Simulation summary

| formula | system | functional | remark | result |
|---|---|---|---|---|
| electron-impact ion-pair formation from gas-phase NiFCl giving NiF⁺ and Cl⁻ | - | PBE0-D3(BJ)//ωB97X-D3(BJ) | not checked against measurements | thermochemical threshold at 0 K 9.87 eV |
| the reaction TiF* + H* → Ti* + HF* on Al-terminated Al3Ti(110) | - | RPBE//rev-vdW-DF2 | this method puts whole depositions too far uphill | ΔE of reaction with adsorbates at infinite separation 2.14 eV |
| bare Mo(110) | surface Mo atom (bonded to H and 10 Mo, and to Si of the adsorbate; level with the adsorbate-free surface's top heavy atom; one of 3 alike) beside the adsorbed product of the step SiH4 → SiH3* + H*, coverage 0.89 per nm² | r2SCAN on r2SCAN+rVV10 geometries | the product may have lower forms | ground-state partial charge on Mo from Bader analysis 0.12 e; q_Bader(Mo) with the core hole (hole charge included) -0.36 e; full span of initial-state Mo 3d5/2 XPS shifts within the set of like atoms (highest − lowest) 0.09 eV |
| polar orthorhombic zirconium dioxide | Ce-for-Zr substitution, in the growth that favours it most, with chemical potentials relative to the elements of -4.6 eV for Ce and -4.62 eV for Zr | r2SCAN with HSE06 band edges | not checked against measurements | formation energy at the VBM for charge state +2 -0.52 eV; formation energy at the VBM for charge state 0 0.65 eV; formation energy at the VBM for charge state -1 4.34 eV; formation energy for E_F in the middle of the band gap 0.65 eV |
| amorphous 1:1:2 indium-gallium-zinc oxide | O atom (neighbours Zn at 1.95 Å (which has 4 O), In at 2.18 Å (4 O), In at 2.19 Å (6 O), In at 2.23 Å (5 O); 2.85 Å from the defect) at an O vacancy (charge +1; the missing O was bonded to 2 In and 2 Zn; nearest metals Zn at 1.9 Å, In at 2.0 Å, In at 2.5 Å, Zn at 3.0 Å and Ga at 3.4 Å) | LAK on r2SCAN geometries | a learned potential made the glass; this form is never the stable one in HSE06 | local s spin magnetization inside the PAW sphere 0.006 electrons; on-site p spin magnetisation within the PAW radius 0.053 electrons |
| clean (001) face of TiO2 in the anatase structure | surface O atom (bonded to 2 Ti; level with the surface's top heavy atom; one of 9 alike) | r2SCAN+rVV10 | the real surface's full reconstruction is left out | shortest O–Ti bond length 1.74 Å; d_max(O–Ti) 2.20 Å |
| bare NiAl(110) | F atom (bonded to W, and to Al of the surface; F-W 2.07 Å, F-surface Al 1.86 Å; one of 2 alike) of intact adsorbed WF6, coverage 1.08 per nm² | r2SCAN on r2SCAN+rVV10 geometries | partly dissociated, with a bond stretched by over 18%; may be in another magnetic state; at best metastable, as a reacted form is lower | ground-state partial charge on F from Bader analysis -0.80 e; q_Bader(F) with the core hole (hole charge included) -0.09 e; extra electrons in the adsorbate's Bader volumes with the core hole relative to the ground state (overestimate of charge transfer) 0.62 |
| O adsorbed on clean Al(110), coverage 2.2 nm⁻² | 0.90 nm² cell | r2SCAN+rVV10 | - | number of broken back bonds per cell 0.0 |